At the r2SCAN level, InGa3AsSb3 (space group Cm, no. 8) (under an applied pressure of 3 GPa) shows a longest Ga bond length in the first coordination shell of 2.903 Å and a ΔV/V0 of -4.712 %.

At the r2SCAN level, ScGa2AlN4 (space group Cmmm, no. 65) shows a longest Ga bond length in the first coordination shell of 2.136 Å.